First-principles data

An O atom (in C2F3O2; bonded to C, and to Y of the surface) of the adsorbed product of the step OH* + CF3COOH → O2CCF3* + H2O on bixbyite-phase Y2O3(111) after hydroxylation, with 3.1 OH/nm² in bridging positions (adsorption density 0.52 nm⁻²) was studied in HSE06 ΔSCF on r²SCAN+rVV10 geometries (remark: its lab check passed, but had no case like this; the product may have lower forms; less sure, as electrons probably drifted into a level that the hole pulls down), where its binding energy E_b of the oxygen 1s level with respect to the vacuum level of the surface without adsorbates (calibrated to one measured line) equals 536.51 eV and its ΔE_B(O 1s) relative to the substrate line equals 3.70 eV. A surface O atom (bonded to H and 2 Ti; level with the adsorbate-free surface's top heavy atom) beside reacted acetylacetone (enol) (split into C5H7O2 (on Ti) and H (on O)) on TiO2(110) (rutile, clean surface) (adsorption density 0.87 nm⁻²) was studied in PBEsol ΔSCF on r²SCAN+rVV10 geometries (remark: other products may be lower), where its binding energy E_b of the oxygen 1s level with respect to the vacuum level of the surface without adsorbates (calibrated to one measured line) equals 537.22 eV and its ΔE_B(O 1s) relative to the substrate line equals 1.10 eV. Within r²SCAN ΔSCF on r²SCAN+rVV10 geometries, a surface O atom (bonded to 3 La, and to Al of the adsorbate; 0.7 Å below the adsorbate-free surface's top heavy atom) beside the adsorbed product of the step O-H* + AlMe2(OiPr) → O-AlMe(OiPr)* + CH4 on (0001)-oriented hexagonal La2O3 with a hydroxylated surface carrying 10.0 OH sites per nm² (adsorption density 0.83 nm⁻²) (remark: its lab check passed, but had no case like this; one of several forms of this termination; the surface is metastable, as it has a lower form; the product may have lower forms; a little less sure, as it converged slowly) is found to have a binding energy E_b of the oxygen 1s level with respect to the vacuum level of the surface without adsorbates (calibrated to one measured line) of 532.82 eV. A surface O atom (bonded to Ga, and to Zr of the adsorbate; 0.4 Å below the adsorbate-free surface's top heavy atom) beside the adsorbed product of the step O-H* + O-Zr(NEtMe)3* → (O)2Zr(NEtMe)2* + HNEtMe (earlier: Zr(NEtMe)4 binds at O-H and loses NEtMe as HNEtMe) on amorphous InGaZnO4 with 6.9 OH groups/nm² (adsorption density 0.86 nm⁻²) was studied in HSE06 ΔSCF on r²SCAN+rVV10 geometries (remark: its lab check passed, but had no case like this; one small patch, and a learned potential made the glass; the surface is metastable, as it has a lower form; the product may have lower forms), where its binding energy E_b of the oxygen 1s level with respect to the vacuum level of the surface without adsorbates (calibrated to one measured line) equals 534.52 eV and its ΔE_B(O 1s) relative to the substrate line equals -0.01 eV. Within PBEsol ΔSCF on r²SCAN+rVV10 geometries, a surface O atom (bonded to 3 Ti; level with the adsorbate-free surface's top heavy atom) beside intact adsorbed TaCl5 on (111)-oriented TiN with O on every N site of the next growth layer and H attached to one of every three such O atoms (adsorption density 1.08 nm⁻²) (remark: its lab check passed, but had no case like this; an idealized termination; a bond of the surface opens) is found to have an O 1s core-level binding energy relative to E_F (calibrated against one experimental peak) of 530.60 eV. Within HSE06 ΔSCF on r²SCAN+rVV10 geometries, an O atom (in C10H14IrO4; bonded to C and Ir; O-C 1.28 Å, O-Ir 2.04 Å) of the adsorbed product of the step O-H* + Ir(acac)3 → O-Ir(acac)2* + Hacac on hydroxylated α-Al2O3(0001), with 15.3 bridging OH per nm² (coverage 0.73 per nm²) (remark: its lab check passed, but had no case like this; the product may have lower forms) is found to have a binding energy E_b of the oxygen 1s level with respect to the vacuum level of the surface without adsorbates (calibrated to one measured line) of 535.26 eV and a ΔE_B(O 1s) relative to the substrate line of 1.11 eV. Within PBEsol ΔSCF on r²SCAN+rVV10 geometries, an O atom (bonded to C; O-C 1.14 Å; one of 4 alike) of intact adsorbed dicobalt hexacarbonyl tert-butylacetylene on p(2×2)-O/Ir(111) (0.25 ML, fcc hollow) (adsorption density 0.98 nm⁻²) (remark: its lab check passed, but had no case like this; at best metastable, as a reacted form is lower; a charge-transfer final state, so the main line may lie higher) is found to have an O 1s core-level binding energy relative to E_F (calibrated against one experimental peak) of 532.89 eV. A surface O atom (bonded to H and Si, and to W of the adsorbate; donating an H bond to O; 0.2 Å below the adsorbate-free surface's top heavy atom) beside intact adsorbed WCl5 on hydroxylated α-cristobalite SiO2(101) (single silanols, 4.9 OH/nm²) (adsorption density 0.61 nm⁻²) was studied in r²SCAN ΔSCF on r²SCAN+rVV10 geometries (remark: its lab check passed, but had no case like this), where its binding energy E_b of the oxygen 1s level with respect to the vacuum level of the surface without adsorbates (calibrated to one measured line) equals 539.17 eV, its ΔE_B(O 1s) relative to the substrate line equals 1.19 eV, its O 1s BE shift from the substrate line (initial-state part only) equals 1.41 eV and its final-state (screening) contribution to the O 1s binding energy shift from the substrate line equals -0.22 eV. Within HSE06 ΔSCF on r²SCAN+rVV10 geometries, an O atom (in C2H6GaO3; bonded to O and Ga, and to Ga of the surface) of the adsorbed product of the step O-GaMe2* + O3 → O-GaMe(OOOMe)* (earlier: GaMe3 binds at O-H and loses Me as CH4) on hydroxylated β-Ga2O3(010), with 5.8 terminal OH and 5.8 bridging OH per nm² (coverage 0.73 per nm²) (remark: its lab check passed, but had no case like this; the product may have lower forms) is found to have a binding energy E_b of the oxygen 1s level with respect to the vacuum level of the surface without adsorbates (calibrated to one measured line) of 537.58 eV and a ΔE_B(O 1s) relative to the substrate line of 1.83 eV. An added O atom (bonded to 1 Ti at 1.75 Å and 2 Zr at 2.30 to 2.38 Å; 2.5 Å into the monoclinic ZrO2(010) from the electrode's outer plane) at interstitial O (2.5 Å into the monoclinic ZrO2(010) from the electrode's outer plane) in a stack of m-ZrO2(010) with TiN(001) top and bottom electrodes and 5.5 additional O atoms per nm² was studied in r²SCAN ΔSCF (remark: atoms' shifts narrowly missed their lab check; one small model of the interface; includes a wider rearrangement of the stack; atoms move off their sites; the oxide's binding energies are probably too high), where its O 1s BE (vs. E_F, calibrated to one measured line) equals 529.69 eV. Within r²SCAN ΔSCF on r²SCAN+rVV10 geometries, a surface O atom (bonded to 2 Hf, and to Mo of the adsorbate; 0.3 Å below the adsorbate-free surface's top heavy atom) beside intact adsorbed MoF6 on fluorinated (001) surface of monoclinic HfO2 with a bridging F coverage of 7.6 nm⁻² (adsorption density 0.95 nm⁻²) (remark: its lab check passed, but had no case like this; one of several forms of this termination; the surface is metastable, as it has a lower form; partly dissociated, with a bond stretched by over 18%; at best metastable, as a reacted form is lower) is found to have a binding energy E_b of the oxygen 1s level with respect to the vacuum level of the surface without adsorbates (calibrated to one measured line) of 537.91 eV, a ΔE_B(O 1s) relative to the substrate line of 1.47 eV, an O 1s BE shift from the substrate line (initial-state part only) of 1.41 eV and a final-state (screening) contribution to the O 1s binding energy shift from the substrate line of 0.06 eV. A surface O atom (bonded to H, and to Si of the adsorbate; accepting an H bond from N, donating an H bond to O; 0.9 Å above the adsorbate-free surface's top heavy atom) beside reacted SiMe3Cl (split into C3H10OSi (with OH from the slab, with no bond to the surface) and Cl (on Ga)) on GaN(10-10), with one OH on each top Ga and one H on each top N (coverage 1.01 per nm²) was studied in HSE06 ΔSCF on r²SCAN+rVV10 geometries (remark: its lab check passed, but had no case like this; other products may be lower), where its binding energy E_b of the oxygen 1s level with respect to the vacuum level of the surface without adsorbates (calibrated to one measured line) equals 536.15 eV. A surface O atom (bonded to H and In, and to Zn of the adsorbate; 0.8 Å above the adsorbate-free surface's top heavy atom) beside the adsorbed product of the step O-ZnEt* + H2O → O-Zn(OH)* + C2H6 (earlier: ZnEt2 binds at O-H and loses Et as C2H6) on bixbyite-phase In2O3(111) after hydroxylation, with 3.4 OH/nm² in bridging positions (adsorption density 0.56 nm⁻²) was studied in PBEsol ΔSCF on r²SCAN+rVV10 geometries (remark: its lab check passed, but had no case like this; the product may have lower forms), where its binding energy E_b of the oxygen 1s level with respect to the vacuum level of the surface without adsorbates (calibrated to one measured line) equals 536.23 eV and its ΔE_B(O 1s) relative to the substrate line equals 2.17 eV. Within HSE06 ΔSCF on r²SCAN+rVV10 geometries, a surface O atom (bonded to W of the adsorbate; 2.3 Å above the adsorbate-free surface's top heavy atom) beside the adsorbed product of the step WF5* → WF4* + F* (earlier: WF6 dissociates at its bond to F) on bare monoclinic ZrO2(-111) (coverage 0.75 per nm²) (remark: its lab check passed, but had no case like this; the product may have lower forms) is found to have a binding energy E_b of the oxygen 1s level with respect to the vacuum level of the surface without adsorbates (calibrated to one measured line) of 536.77 eV and a ΔE_B(O 1s) relative to the substrate line of 1.59 eV. Within HSE06 ΔSCF on r²SCAN+rVV10 geometries, a surface O atom (bonded to H and Sn, and to Ga of the adsorbate; donating an H bond to O; 0.1 Å above the adsorbate-free surface's top heavy atom) beside the adsorbed product of the step O-H* + GaMe3 → O-GaMe2* + CH4 on hydroxylated rutile SnO2(110), with 4.7 terminal OH and 4.7 bridging OH per nm² (coverage 0.78 per nm²) (remark: its lab check passed, but had no case like this; the product may have lower forms) is found to have a binding energy E_b of the oxygen 1s level with respect to the vacuum level of the surface without adsorbates (calibrated to one measured line) of 537.28 eV and a ΔE_B(O 1s) relative to the substrate line of 1.25 eV. Within HSE06 ΔSCF on r²SCAN+rVV10 geometries, a surface O atom (bonded to H and Zn, and to Sn of the adsorbate; accepting an H bond from O, donating an H bond to O; 0.7 Å above the adsorbate-free surface's top heavy atom) beside the adsorbed product of the step O-Sn(iPr)(NMe2)2* + H2O → O-Sn(iPr)(NMe2)(OH)* + HNMe2 (earlier: Sn(iPr)(NMe2)3 binds at O-H and loses NMe2 as HNMe2) on hydroxylated wurtzite ZnO(0001), with 5.6 bridging OH per nm² (coverage 0.92 per nm²) (remark: its lab check passed, but had no case like this; the slab has an unscreened polarization field; the slab's own field lowers the top's lines by roughly 0.2 eV against the substrate's; the product may have lower forms) is found to have a binding energy E_b of the oxygen 1s level with respect to the vacuum level of the surface without adsorbates (calibrated to one measured line) of 534.08 eV and a ΔE_B(O 1s) relative to the substrate line of 0.97 eV. An O atom (bonded to C and Ti, and to Mo of the surface; one of 2 alike) of intact adsorbed Ti(OiPr)4 on Mo(110) (clean surface) (adsorption density 0.65 nm⁻²) was studied in PBEsol ΔSCF on r²SCAN+rVV10 geometries (remark: its lab check passed, but had no case like this), where its O 1s core-level binding energy relative to E_F (calibrated against one experimental peak) equals 531.81 eV. Within PBEsol ΔSCF on r²SCAN+rVV10 geometries, a surface O atom (bonded to H, and to Si of the adsorbate; donating an H bond to O; 1.5 Å above the adsorbate-free surface's top heavy atom) beside reacted SiH2 (turned into H3OSi (with OH from the slab, on Si)) on Si(100)-(2×1), with one OH and one H on each dimer, and every OH on the same side of the row (coverage 0.85 per nm²) (remark: its lab check passed, but had no case like this; the surface is metastable, as it has a lower form; other products may be lower) is found to have a binding energy E_b of the oxygen 1s level with respect to the vacuum level of the surface without adsorbates (calibrated to one measured line) of 536.25 eV. Within r²SCAN ΔSCF on r²SCAN+rVV10 geometries, an O atom (bonded to H and O, and to Si of the surface) of intact adsorbed H2O2 on pristine Si0.5Ge0.5(100) with buckled dimers in a p(2×2) arrangement (adsorption density 0.82 nm⁻²) (remark: one random arrangement of the alloy; at best metastable, as a reacted form is lower; less sure, as electrons probably drifted into a level that the hole pulls down) is found to have a binding energy E_b of the oxygen 1s level with respect to the vacuum level of the surface without adsorbates (calibrated to one measured line) of 539.31 eV. An O atom (bonded to 3 Hf at 2.06 to 2.36 Å and 1 Ti at 2.26 Å; 3.9 Å from the defect's centre; 3.1 Å into the monoclinic HfO2(001) from the electrode's outer plane) at Cl on C's site (0.8 Å into the electrode from the electrode's outer plane) in a stack of Ti3AlC(001)/monoclinic HfO2(001)/Ti3AlC(001) was studied in r²SCAN ΔSCF (remark: atoms' shifts narrowly missed their lab check; one small model of the interface; includes a wider rearrangement of the stack; the stack's own moments are left out; the oxide's binding energies are probably too high), where its O 1s BE (vs. E_F, calibrated to one measured line) equals 531.60 eV. Within HSE06 ΔSCF on r²SCAN+rVV10 geometries, an O atom (in C6O5W; bonded to C; 5.1 Å above the adsorbate-free surface's top heavy atom) of reacted W(CO)6 (split into C6O5W (on Al and N) and O (on Al)) on clean AlN(10-10) surface (adsorption density 1.08 nm⁻²) (remark: its lab check passed, but had no case like this; other products may be lower; less sure, as electrons probably drifted into a level that the hole pulls down) is found to have a binding energy E_b of the oxygen 1s level with respect to the vacuum level of the surface without adsorbates (calibrated to one measured line) of 538.84 eV. A surface O atom (bonded to H and Ga, and to Zn of the adsorbate; level with the adsorbate-free surface's top heavy atom) beside the adsorbed product of the step O-H* + ZnEt2 → O-ZnEt* + C2H6 on GaAs(110) with coadsorbed OH and H, one on each first-layer Ga and As atom, respectively (adsorption density 0.74 nm⁻²) was studied in HSE06 ΔSCF on r²SCAN+rVV10 geometries (remark: its lab check passed, but had no case like this; the surface is metastable, as it has a lower form; the product may have lower forms), where its binding energy E_b of the oxygen 1s level with respect to the vacuum level of the surface without adsorbates (calibrated to one measured line) equals 536.27 eV. An O atom (in C6H5CoO; bonded to C, and to Cu of the surface) of the adsorbed product of the step CoCp(CO)2 → Co(C5H5)(CO)* + CO* on Cu(100) (clean surface) (adsorption density 0.99 nm⁻²) was studied in RPBE ΔSCF on r²SCAN+rVV10 geometries (remark: its lab check passed, but had no case like this; the product may have lower forms), where its O 1s core-level binding energy relative to E_F (calibrated against one experimental peak) equals 531.43 eV.